First-principles data

formula & symmetry & case & theory & remark & result \\
\hline
1.5% biaxially tensile-strained SiO$_2$/Si(001) stack & - & O atom (bonded to 2 Si at 1.64 to 1.66 Å with an angle of 143°; 1.1 Å from the defect's centre; 2.2 Å into the Si from the interface) at a Si vacancy (charge +2; 2.1 Å into the Si from the interface) in a stack & HSE06 ΔSCF & atoms' shifts narrowly missed their lab check; one small model of the interface; atoms move off their sites & O 1s core-level shift relative to the same atom in the defect-free structure 0.65 eV \\
H/Si$_{0.5}$Ge$_{0.5}$(100)-(2×1) with two H per dimer, one on each atom & - & surface Si atom (bonded to 3 Ge, and to B of the adsorbate; level with the adsorbate-free surface's top heavy atom) beside the adsorbed product of the step Si-H* + BCl3 → Si-BCl2* + HCl, adsorbate coverage of 0.82 per nm² & HSE06 ΔSCF on r2SCAN+rVV10 geometries & its lab check passed, but had no case like this; one random arrangement of the alloy; the product may have lower forms & binding energy E$_b$ of the silicon 2p3/2 level with respect to the vacuum level of the surface without adsorbates (calibrated to one measured line) 103.99 eV; Si 2p3/2 binding energy shift relative to the substrate peak -0.01 eV \\
bare Ir(111) & - & band of the scissor of CH2 bonded to C and Ir (mixed with the antisymmetric deformation of CH3 bonded to C; one mode per cell) at the reacting site before the step Et* + H* → C2H6 (earlier: C2H6 dissociates at a bond to H), 1.0 nm² cell & rev-vdW-DF2 & such values missed their lab check in r2SCAN+rVV10 & harmonic normal-mode frequency 1385 cm⁻¹ \\
silicon dangling bond with two Si neighbors and one O neighbor, near the interface between Si(001) and HfSiO$_4$ & - & 0.6 Å into the Si from interface 2, the lower (001) face of Si against HfSiO4, total charge 0, reaction: Si-F + H2O → Si-OH + HF & r²SCAN & one path at one site in one model; only H's modes are counted, with one too many at the saddle; not checked against measurements & forward-barrier shift from zero-point motion with hydrogen -0.098 eV; zero-point energy of the transition state minus that of the reactant state, with deuterium -0.069 eV; ΔZPE‡_rev (H) -0.058 eV; ZPE(transition state) − ZPE(final state) for deuterium -0.041 eV; zero-point energy correction to the reaction energy, with hydrogen -0.040 eV; change in reaction energy due to zero-point energy, deuterated -0.028 eV \\
wurtzite ZnO & P63mc & interstitial N, charge +1, 2 unpaired electrons, no free-carrier scattering, 1e20 defects/cm³, averaged over directions & PBEsol (partly with r2SCAN force constants) + T-matrix and Boltzmann transport & the same calculation in r2SCAN missed its lab check on dopants that give free carriers; the defect's scattering is probably a little low; leaves out scattering by the defect's spin or reorientation; from a small supercell, whose images affect the defect strongly & lattice thermal conductivity κ$_L$ at 200 K 54.6 W/(m·K); lattice thermal conductivity κ$_L$ at 400 K 25.9 W/(m·K); lattice thermal conductivity κ$_L$ at 600 K 16.4 W/(m·K) \\
pristine Re(0001) & - & ordered monolayer of the amine C6H7N (R-NH2 → RNH2*, R = phenyl), Γ = 5.08 molecules nm⁻², 2/cell & rev-vdW-DF2 & not checked against measurements & surface work function prior to functionalisation 5.28 eV \\
copper & Fm$\bar{3}$m & Co randomly substituted for Cu, 2.9 per 100 host sites, ferromagnetic initial configuration & LDA on PBEsol geometries & a cell was relaxed with other moments than it ended with & DOS at E$_F$ 0.35 states/(eV atom) \\
amorphous 10:1:1 indium-gallium-zinc oxide & - & O atom (bonded to 4 In; to 3 In without the defect; 3.32 Å from the defect) at an O vacancy holding one H (charge +1; as H on metal; the missing O was bonded to 2 In and 1 Ga; nearest metals Ga at 2.0 Å, In at 2.3 Å, In at 2.7 Å, Zn at 3.7 Å and Ga at 3.8 Å) & r²SCAN & not checked against measurements; a learned potential made the glass; without the cell's charged background, about 0.2 eV higher per unit of positive charge; with the core hole its sign may differ & initial-state O 1s core-level shift (CLS) from the mean O binding energy in the defect-free film -0.35 eV; O 1s BE shift (initial state only, same atom, defective minus pristine) -0.03 eV \\
glassy SiO_x at x = 1.5 (Si$_{44}$O$_{66}$ structural model) & - & one N2 molecule, energetically preferred site in one glass model, centered 3.29 Å from the nearest atom of the unperturbed network, closest approach N–O at 3.18 Å, guest at rest & r2SCAN+rVV10 & the glass is a bond-switching model & maximum guest harmonic frequency in the frozen-host approximation 2490 cm⁻¹; 2nd highest harmonic eigenfrequency of the guest with the glass immobilised 100 cm⁻¹; guest harm. vib. freq. (3rd highest, glass fixed) 80 cm⁻¹; 4th highest harmonic normal-mode frequency of the gas species with the glass network fixed 70 cm⁻¹; 5th highest harmonic normal-mode frequency of the gas species with the glass network fixed 40 cm⁻¹; 6th highest harmonic normal-mode frequency of the gas species with the glass network fixed 40 cm⁻¹ \\
the reaction Ti(N(CH3)2)2Cl2* → Ti(N(CH3)2)Cl2* + N(CH3)2* on Al-terminated Al3Ti(110) precovered with 8.6 Cl per nm² & - & 1.4 nm² cell & RPBE//rev-vdW-DF2 & the surface itself rearranges; the program warned about an electronic state; may include a further rebuilding of the surface; the layer is metastable; only an estimate, as no saddle converged; it binds differently on the clean surface & ΔE$_{TS}$ relative to the clean surface (gas-phase reference for both) 2.98 eV \\
hafnium zirconate & Pc & aluminum–tantalum defect pair (AlZr–TaHf), polar orthorhombic phase, Hf and Zr in alternate (001) planes, charge +1, spin 1/2, about C1 symmetry, nucleus: Ta with 7 O at 1.93 to 2.22 Å, part of the defect, 3.25 Å from the atom with the most spin & HSE & transition-metal guests' couplings missed their lab check; a lower, rearranged state exists; the PAW potential made test molecules' isotropic parts too large; the isotropic part lacks core polarization; in a test radical the isotropic part was over 25% off the all-electron value & isotropic hyperfine coupling constant of ¹⁸¹Ta -4.70 MHz \\
GaN(10$\bar{1}$0) passivated with one NH$_2$ group per top-layer Ga and one H atom per top-layer N & - & reaction N-H* + WF6 → N-WF5* + HF (first ligand exchange), cell area 0.99 nm² & r2SCAN+rVV10 & other bonds change too & transition-state shift in the cell's outward dipole with respect to the surface before the reaction step -1.08 e Å; energy of the slab's highest occupied state with respect to vacuum after reaction and desorption of any gaseous byproduct -7.06 eV; lowest unoccupied orbital energy of the slab on the vacuum scale after the step, once any gaseous product has left -4.47 eV; outward dipole moment change Δμ per cell after the reaction step, relative to the surface before it, excluding any gas-phase product -1.08 e Å \\